First-principles data

[r2SCAN+rVV10] MgZnSe2 (space group P-4m2), hydrogen replacing selenium, an ordered alloy: shortest H–Mg bond length, q = +1 = 1.91 Å, off-center displacement of H (charge state +1) = 0.79 Å